Calculated properties

- In3 N1 P2 (Cmc2₁), (110) facet, 3.8 Å slab: HSE06 hybrid DFT electron affinity (EA) 3.22 eV
- Bi5 Sb7 (Cm), (010) facet, 13.2 Å slab: r2SCAN meta-GGA (remark: doubtful: the cells may differ in a second way, such as a distortion that only some of them made, so their differences needn't come from the stated change) electron affinity (EA) 4.28 eV
- Mg2PbS3 (P-3m1), (11-20) surface, 5.7 Å film: DFT (PBEsol) electron affinity (EA) 4.25 eV
- corundum-type indium sulfide, (11-20) facet, 13.1 Å slab: r2SCAN meta-GGA electron affinity (EA) 5.62 eV
- Bi2 Na1 Nb1 O6 (P2₁/c), (010) facet, 6.0 Å slab: HSE06 hybrid DFT electron affinity (EA) 2.61 eV
- Mo1 N3 Y1 (C2/c), (001) facet, 8.6 Å slab: HISS+SOC electron affinity (EA) 3.93 eV
- Au2 P1 Rb1 Se4 (I222), (010) facet, 8.0 Å slab: r2SCAN meta-GGA electron affinity (EA) 3.36 eV
- CsRbCd2P2 (P-3m1), (11-20) surface, 6.6 Å film: r2SCAN meta-GGA electron affinity (EA) 2.78 eV
- Nb2 S6 Se4 Sn3 (Cm), isolated sheet, 1 ML: rev-vdW-DF2 electron affinity (EA) 5.64 eV
- Hg4 Mg1 Se5 (I-4m2), (100) facet, 8.7 Å slab: AM05 electron affinity (EA) 4.31 eV
- Al4 As1 P2 Sb1 (P3m1), (11-20) facet, 6.0 Å slab: HSE06 hybrid DFT electron affinity (EA) 4.29 eV
- zinc molybdate, isolated sheet: N12 electron affinity (EA) 4.65 eV